Computed values

LAK on r²SCAN geometries predicts that an O atom (bonded to 1 In, 1 Ga and 2 Zn at 1.87 to 2.24 Å) in amorphous InGaZnO4 (cooled at 3 K/ps) (defect-free, quenched sample 6) (remark: such values missed their lab check; a learned potential made the glass) has a C_Q (e²qQ/h) of ¹⁷O of -2.57 MHz.
HISS + transition-state theory with r²SCAN prefactors predicts that an interstitial N<sub>2</sub> molecule in amorphous In-Ga-Zn oxide (In:Ga:Zn = 4:1:1) (averaged over void-adjacent sites) (remark: a learned potential made the glass; not checked against measurements; a lower hop is often missed; one hop doesn't show how mobile it is) has a log10 k for the minimum-barrier hop of N<sub>2</sub> to a new site (k in s⁻¹), q = 0, at 100 °C of -14.2, a log10 k for the minimum-barrier hop of N<sub>2</sub> to a new site (k in s⁻¹), q = 0, at 250 °C of -6.5 and a log10 k for the minimum-barrier hop of N<sub>2</sub> to a new site (k in s⁻¹), q = 0, at 400 °C of -2.3.
rev-vdW-DF2 predicts that an ordered monolayer of the carboxylic acid C12H24O3 (R-COOH → RCOO* + H*, R = 11-hydroxyundecyl, H* on a surface anion) on adsorbate-free monoclinic HfO<sub>2</sub>(001) surface (Γ = 2.53 molecules nm⁻², 2/cell) (remark: not checked against measurements; the surface may rebuild to a lower form; includes a rearrangement of the surface) has a per-molecule reaction energy ΔE<sub>r</sub> (from the uncoated surface and gaseous reactant, ΔE<sub>r</sub> < 0 favorable) of -3.41 eV and a SAM formation energy per area vs the unfunctionalized surface and gas-phase precursor (favorable when negative) of -8.6 eV/nm².
RPBE//rev-vdW-DF2 predicts that AlHI<sub>2</sub>* → AlHI* + I* on Al/Cu-terminated θ-CuAl<sub>2</sub>(101) has a forward activation barrier from the adsorbed reactant of 0.01 eV and a TS energy vs. gas-phase reactant of -0.87 eV.
RPBE//rev-vdW-DF2 predicts that RuH<sub>2</sub>(PF<sub>3</sub>)<sub>4</sub>(a) → RuH<sub>2</sub>(PF<sub>3</sub>)<sub>3</sub>(a) + PF<sub>3</sub>(a), RuAl(110), Al/Ru termination (remark: this method puts whole depositions too far uphill; a pose with a barely broken bond is lower) has an energy of reaction with all species adsorbed separately of -2.50 eV.
r²SCAN+rVV10//rev-vdW-DF2 predicts that BH<sub>3</sub>* → BH<sub>2</sub>* + H* on Mo(321) precovered with 10.8 F/nm² (periodic surface cell of 1.11 square nanometres) (remark: the same calculation in rev-vdW-DF2 missed its lab check on clean surfaces' barriers) has a reverse activation energy relative to the separately adsorbed products of 0.21 eV and a transition-state destabilization relative to the clean surface, both energies referenced to the gas (positive = less stable) of 1.48 eV.
PBEsol ΔSCF on r²SCAN geometries gives the As-Sc pair (As<sub>Si</sub>–Sc<sub>Si</sub>) in 4H-SiC (4H polytype, charge 0, on the Si site with 4 C at 1.89 to 1.90 Å and the Si site with 4 C at 1.88 to 1.89 Å, atom: C with 2 Si at 1.85 Å, 1 As at 1.88 Å and 1 Sc at 2.17 Å, 1.9 Å from the defect) (remark: such values missed their lab check) a ΔE<sub>B</sub>(C 1s) relative to the same site in the perfect lattice of -0.14 eV and a C 1s binding energy minus its site-averaged value in the defect-free lattice of -0.12 eV.
rev-vdW-DF2 predicts that the band of the antisymmetric Ru-C stretch of C bonded to O and Ru (one mode per cell) at the reacting site after the step O-H* + RuCpEt(CO)2 → O-Ru(C5H5)(CO)2* + C2H6 on α-cristobalite SiO2(101) with 4.9 single silanols per nm² (1.6 nm² cell) (remark: the product may have lower forms) has a mean bond distance of the stretching bonds of 1.871 Å.
r²SCAN+rVV10 gives the reaction As-Se + HF → As-F + H-Se of one molecule with one As-Se bond in a-As<sub>2</sub>Se<sub>3</sub> (one site picked for a low TS, d(As–Se) = 2.41 Å, CN(attacked As) = 3 Se, CN(leaving Se) = 2 As, θ(As–Se–As) = 89°, pre-reactive complex) (remark: a learned potential made the glass) an atoms-in-molecules (AIM) charge on the As undergoing attack of 0.56 e, a Bader charge of the leaving selenium of -0.32 e, a net Bader charge on the reacting molecule's F of -0.80 e and a Bader charge of the transferred hydrogen of 0.70 e.
DFT-HSE06 predicts that the Zr-vacancy pair (Zr<sub>La</sub>–V<sub>O</sub>) in hexagonal La<sub>2</sub>O<sub>3</sub> (P-3m1) (charge 0, spin 1/2, on the O site with 4 La at a mean 2.39 Å, about Cs symmetry, nucleus: La with 6 O at 2.34 to 2.78 Å, 3.76 Å from the atom with the most spin) (remark: hardly checked against measurements for such a metal; this charge is never the stable one; the orbital term is left out, and may be large; the isotropic part lacks core polarization) has an isotropic hyperfine constant a<sub>iso</sub> of ¹³⁹La of 94.8 MHz and an anisotropic HF constant b of ¹³⁹La (defined by A∥ = a + 2b) of 12.3 MHz.
RPBE//r²SCAN+rVV10 gives the removal of one surface atom as SiI2(g) on initially clean Si(100)-p(2×2) with buckled dimers after adsorption of 10.2 I atoms per nm² (in-plane supercell area: 1.18 nm2) (remark: not checked against measurements; a rebuilt layer, which a real surface needn't reach; an upper bound) an E<sub>removal</sub> (easiest site found, any ligands from the surface) of -0.22 eV.
RPBE ΔSCF on r²SCAN+rVV10 geometries predicts that a surface Ru atom (bonded to 9 Ru, and to I of the adsorbate; 1.2 Å below the adsorbate-free surface's top heavy atom; one of 3 alike) beside intact adsorbed SiI4 on Ru(0001)-p(2×2)-O (θ = 1/4, hcp sites) (surface coverage 0.99 nm⁻²) (remark: its lab check passed, but had no case like this; at best metastable, as a reacted form is lower) has a binding energy of the Ru 3d5/2 photoemission line (zero at the Fermi level, calibrated using one measured line) of 279.66 eV and a XPS chemical shift of Ru 3d5/2 from the substrate component of -0.33 eV.
LAK on r²SCAN geometries predicts that an O atom (bonded to 3 In and 1 Zn; 2.91 Å from the defect) at interstitial H (charge -1; as a hydroxyl; nearest metals In at 2.7 Å, In at 2.7 Å, In at 2.7 Å, In at 2.8 Å and Ga at 3.1 Å) in non-crystalline In–Ga–Zn oxide with [In]:[Ga]:[Zn] = 3:1:1 (remark: such values missed their lab check; a learned potential made the glass; metals trap two of the electrons, and in HSE06 such forms are almost never as stable as charge +1; includes a lasting rearrangement of the glass) has a C_Q (e²qQ/h) of ¹⁷O of 3.28 MHz.
HSE06 on r²SCAN geometries gives an In atom (bonded to 5 O; 3.79 Å from the defect) at an O vacancy (charge 0; the missing O was bonded to 3 In; nearest metals In at 1.7 Å, In at 1.8 Å, In at 2.1 Å, In at 3.5 Å and In at 3.8 Å) in In-Zn-O in the amorphous phase (In:Zn at. ratio 5:1) (remark: such values missed their lab check, which had only other elements; a learned potential made the glass; it may ionize in a larger cell) a ¹¹⁵In C_Q of 250 MHz.
r²SCAN-D4/SMD//B3LYP-D4 predicts that the aqueous cleavage of the Ge-Si bond of Ge(OH)2-Si on an edge of a ten-atom cage cut from silicon and capped with H, as on a (100) face, with Si elsewhere (a cluster model of SiGe) by HF2⁻ (extra explicit waters: 3, etchant: 1 M, mechanism: associative) (remark: this method missed its lab check; the change with temperature is unreliable; ωB97M-V's barriers for Ge and SiGe are far above those from measured etch rates) has a log10 of the pseudo-first-order Eyring rate constant per bond in s⁻¹ at 80 °C and 1 mol/L etchant of -3.5.
RPBE on r²SCAN geometries gives an extra Zr atom in amorphous Ru72B28 (relaxed from the largest voids, mean over sites) (remark: the same calculation in r2SCAN missed its lab check; a learned potential made the glass; some hops don't start from their lowest state; other atoms move most in some hops; single hops understate the barrier to diffusion) an activation energy of the lowest-barrier elementary jump of 1.91 eV.
r²SCAN+rVV10 predicts that the reaction Hf-N + HCl → Hf-Cl + H-N of one molecule with one Hf-N bond in a-Hf<sub>2</sub>Si<sub>2</sub>O<sub>5</sub>N<sub>2</sub> (one reaction site chosen for its low-lying saddle point, scissile bond 2.12 Å, target Hf with a first shell of 3 O and 2 N, leaving N with 1 Si and 2 Hf at 99° and 135° to the scissile bond) (remark: a learned potential made the glass; the attacked bond doesn't fully break) has a zero-point correction to E<sub>TS</sub>, with the free gas and the empty glass as reference of 0.00 eV and a zero-point energy correction to the reaction energy (relative to the free gas and the empty glass) of 0.15 eV.
DFT-HSE06 gives a N interstitial defect in rhombohedral Bi<sub>2</sub>Se<sub>3</sub> (remark: a lower state may be missing; a further charge may be stable; this method missed its lab check) a lowest stable charge state q of -1 e.
rev-vdW-DF2 gives the InP(110)-supported Fe_2 cluster (bare support) (lowest-energy structure found, surface reactions included) (remark: the same calculation in r2SCAN+rVV10 missed its lab check; an atom lies within the surface; the lowest form lies wholly beneath the top layer; it reacts with the surface, and a lower structure may well be missing) a −E<sub>form</sub> per atom of the adsorbed cluster, relative to isolated adatoms (positive = stable) of 0.14 eV, an E<sub>f</sub>/atom, referenced to the bulk metal of 1.01 eV and a mean adsorption energy per atom relative to free atoms (positive = exothermic) of 4.02 eV.
DFT-r2SCAN predicts that an O atom (bonded to 2 In and 2 Zn; 2.89 Å from the defect) at an O vacancy holding one H (charge -1; as H on metal; the missing O was bonded to 2 In and 2 Zn; nearest metals Zn at 1.9 Å, In at 2.1 Å, In at 2.3 Å, Zn at 2.7 Å and Zn at 3.2 Å) in In-Zn-O in the amorphous phase (In:Zn at. ratio 1:2) (remark: such values missed their lab check; a learned potential made the glass; it may ionize in a larger cell; metals trap two of the electrons, and in HSE06 such forms are almost never as stable as charge +1) has a C_Q (e²qQ/h) of ¹⁷O of -1.27 MHz and an EFG asymmetry parameter η of 0.71.
dielectric-dependent range-separated hybrid r²SCAN predicts that substrate-free 1L-BiOCl with one adsorbed Cl atom (remark: a charge is only barely stable) has a lowest-energy charge state for a mid-gap Fermi level of -1 e, a highest stable charge state of 1 e and a minimum stable defect charge q<sub>min</sub> of -2 e.
HSE06 on r²SCAN geometries gives an O atom (of a hydroxyl; neighbours In at 2.18 Å (which has 6 O), In at 2.20 Å (5 O), In at 2.33 Å (6 O); H at 0.971 Å; 0.97 Å from the defect) at interstitial H (charge +1; as a hydroxyl; nearest metals In at 2.7 Å, In at 2.7 Å, In at 2.8 Å, Ga at 3.1 Å and In at 3.5 Å) in amorphous In-Ga oxide (In:Ga = 3:1) (remark: such values missed their lab check; a learned potential made the glass) a C_Q (e²qQ/h) of ¹⁷O of -6.21 MHz and an EFG asymmetry parameter η of 0.17.
DFT-PBEsol gives Au diffusion along the Σ11 (113)[1-10] symmetric tilt grain boundary in fcc Rh (remark: the same calculation in r2SCAN missed its lab check) a ΔE for moving the solute from its most stable bulk Rh site to the segregation site (negative = downhill) of -0.32 eV.
PBEsol ΔSCF on r²SCAN+rVV10 geometries predicts that a Cl atom (bonded to Si) of intact adsorbed SiHCl3 on TiO<sub>2</sub>(101) (anatase, clean surface) (surface coverage 0.86 nm⁻²) (remark: not checked against measurements; at best metastable, as a reacted form is lower) has a chemical shift ΔE<sub>b</sub> of the chlorine 2p3/2 binding energy relative to chlorine bonded to silicon in SiHCl<sub>3</sub> vapour of -0.52 eV.